First-principles data

When the point defect Mo_La in La2MoO6 (lanthanum molybdenum oxide) [I41/acd] is calculated with r²SCAN with HSE06 band edges, the unpaired-electron count n_unp at a net charge of +3 is 0.00, the unpaired-electron count n_unp at a net charge of +2 is 1 and the unpaired-electron count n_unp at a net charge of 0 is 1.
We ran DFT (r2SCAN) on a statistically disordered mixed crystal of IrSbS1−xTex (x = 0.25) [P213] and found that its energy of mixing is 43.0 meV atom⁻¹, its solid-solution interaction parameter W is 0.688 eV per shared site, its volumetric mass density is 10.41 g/cc and its relative volume deviation from Vegard's law is 0.6 %.
When the point defect Mg_Al in Sr3AlAs3 (strontium aluminum arsenide) [Cmce] is calculated with r²SCAN+rVV10 with HSE06 band edges (remark: further charges may be stable), the unpaired-electron count n_unp at a net charge of 0 is 1 and the unpaired-electron count n_unp at a net charge of -1 is 0.00.
We ran r²SCAN+rVV10 on tantalum disulfide [R3m] (layer: kind 1 of 2) and found that its relaxation strain of the exfoliated layer is 0.8 %, its bulk interlayer spacing is 6.00 Å and its shortest interlayer contact distance d_min is 3.49 Å.